First-principles data

r2SCAN run on Na2UGeO6 (space group P42/m) finished: effective hole mass parallel to the ab plane = 6.1 mₑ, hole eff. mass (c direction) = 4.4 mₑ
r²SCAN+rVV10 run on Ag2MgSnSe4 (space group I-42m) finished: effective hole mass parallel to the ab plane = 0.75 mₑ, hole eff. mass (c direction) = 0.90 mₑ
r2SCAN run on orthorhombic SrBeZr2N4 (space group No. 63) finished: a-axis hole mass mh,a = 0.72 mₑ, hole eff. mass (c direction) = 0.73 mₑ, b-axis hole effective mass = 2.5 mₑ
r2SCAN run on rhombohedral GdSc(BO3)2 (space group No. 148) finished: effective hole mass parallel to the ab plane = 1.4 mₑ, hole eff. mass (c direction) = 2.4 mₑ